Be₇P₂N₈ (space group No. 216) was studied in DFT-PBE, where its theoretical direct band gap equals 3.26 eV.
Ra₂LaBiO₆ (radium lanthanum bismuth oxide) (space group No. 148) was studied in DFT-PBEsol, where its mean atomic volume equals 17.3 Å³/atom.
K₅CuSb₂ (potassium copper antimonide) (space group No. 194) was studied in hybrid DFT (HSE06), where its theoretical direct band gap equals 1.16 eV.
TlReO₄ (thallium rhenium oxide) (space group No. 141) was studied in r²SCAN, harmonic, where its min ω_opt(Γ) (r2SCAN, < 0 if imaginary) equals -28 cm-1, its largest vibrational wavenumber at the Brillouin-zone centre (r2SCAN, LO shift omitted) equals 996 cm-1, its lowest wavenumber of the cell-doubling phonons calculated with r2SCAN (negative if imaginary) equals -4 cm-1, its frequency of the most unstable phonon mode from r2SCAN (negative, or 0 if all modes are stable) equals -28 cm-1 and its maximum phonon frequency (r2SCAN) equals 997 cm-1.
ordered RbAlSe₁.₅S₀.₅ (space group No. 15) was studied in HSEsol, where its theoretical direct band gap equals 3.86 eV and its ρ_calc equals 3.61 g/cm^3.
CeRe₄B₄ (cerium rhenium boride) (space group No. 86) was studied in DFT-PBE, where its largest local moment equals 0.28 μ_B, its magnetisation μ0M equals 0.04 T, its absolute value of the spin polarization at EF equals 21 % and its energy change from FM to the most stable non-FM ordering equals 1 meV per magnetic atom.
Within r²SCAN+U, NaMnCrO₄ (sodium manganese chromium oxide) (space group No. 91) is found to have a largest local moment of 2.77 μ_B, a magnetisation μ0M of 0.92 T and an energy change from FM to the most stable non-FM ordering of 9 meV per magnetic atom.
Li₄BaTe₃ (lithium barium telluride) (space group No. 123) was studied in DD-r²SCANH with spin-orbit coupling, where its theoretical band gap equals 2.45 eV.
Ac3BiFe4O12 (space group Pm) was studied in r²SCAN+U, where its net spin moment equals 0.00 μB per atom.
Within hybrid DFT (HSE06), Mn2SeS (space group I-42d) is found to have a net spin moment of 0.00 μB per atom.
Within DFT (r2SCAN), MnPt2Zn (space group P4/mmm) is found to have a mean atomic volume of 14.5 Å³/atom.
TaRe₂SiN₂ (space group No. 164) was studied in DFT (r2SCAN), where its ρ_calc equals 13.18 g/cm^3, its energy relative to competing phases equals 274 meV per atom, its energy of cohesion equals 6.80 eV atom⁻¹ and its electronic DOS g(EF) equals 0.38 per eV per atom.
Gd3Pt4Si4 (space group Immm) was studied in DFT (r2SCAN), where its heat of formation equals -1.18 eV atom⁻¹.
Within DFT (LDA), NaLi₂AlF₆ (sodium lithium aluminum fluoride) (space group No. 7) (compare: mixture) is found to have a theoretical LDA band gap of 8.10 eV.
Within r²SCAN+rVV10, SrIn₂Ta₂O₇ (strontium indium tantalum oxide) (space group No. 139) is found to have a mean atomic volume of 15.0 Å³/atom.
Within hybrid DFT (HSE06), BaPb₂Cl₆ (barium lead chloride) (space group No. 159) is found to have a theoretical band gap of 4.38 eV.
ZnSi(OH)₆ (space group No. 1) was studied in r²SCAN+rVV10, where its mean atomic volume equals 6.8 Å³/atom.
MgZrF6 (space group Fm-3m) was studied in AFQMC on the volume (with the RPA's size correction and r²SCAN's curve), where its volume from auxiliary-field quantum Monte Carlo equals 15.74 Å³/atom and its bulk modulus from auxiliary-field quantum Monte Carlo equals 82 GPa.
Within r²SCAN+U, Nd₂FeAlO₆ (neodymium iron aluminum oxide) (space group No. 14) is found to have a heat of formation of -3.21 eV atom⁻¹.
Within r²SCAN+rVV10, K₂LiYBi₂ intermetallic (space group No. 115) is found to have a ρ_calc of 4.66 g/cm^3, an energy relative to competing phases of -18 meV per atom and an energy of cohesion of 2.92 eV atom⁻¹.
Within DFT (r2SCAN), Y₃Mg₃NiSi₂ (yttrium magnesium nickel silicide) (space group No. 189) is found to have a shear modulus of 53 GPa and a Young's modulus E of 128 GPa.
Within DFT (r2SCAN), KCuMnF₆ (potassium copper manganese fluoride) (space group No. 10) (remark: the magnetic order is undecided) is found to have a net spin moment of 0.44 μB per atom.
Ba₂Cd(BO₃)₂ (space group No. 12) was studied in hybrid DFT (HSE06), where its theoretical band gap equals 5.19 eV.
Within r²SCAN+rVV10, KRe₂N₅ (potassium rhenium nitride) (space group No. 157) (spin-paired calculation) is found to have a mean atomic volume of 16.8 Å³/atom.